Computed values

Formula; System; Method; Remark; Relative activation energy for vacancy hopping vs W (barrier difference less binding) [eV]
Pt substituted at the W position in non-crystalline Ni55W45; mean over sites; PBEsol on r²SCAN geometries; "the same calculation in r2SCAN missed its lab check; a learned potential made the glass; only 1 site gave a value; sites were chosen for an easy hop of the host's atom"; -0.52
Hf substituted at the W position in non-crystalline WSi2; mean over sites; RPBE on r²SCAN geometries; "not checked against measurements; a learned potential made the glass; other atoms move most in some hops; only 2 sites gave a value; sites were chosen for an easy hop of the host's atom"; -1.41
Pd on W's site in amorphous Ni55W45; mean over sites; PBEsol on r²SCAN geometries; "the same calculation in r2SCAN missed its lab check; a learned potential made the glass; only 1 site gave a value; sites were chosen for an easy hop of the host's atom"; -0.61
Rh substituted at the W position in non-crystalline WN; mean over sites; r2SCAN; "not checked against measurements; a learned potential made the glass; some hops end in hardly any well; some hops differ from the host atom's; only 2 sites gave a value; sites were chosen for an easy hop of the host's atom"; -0.43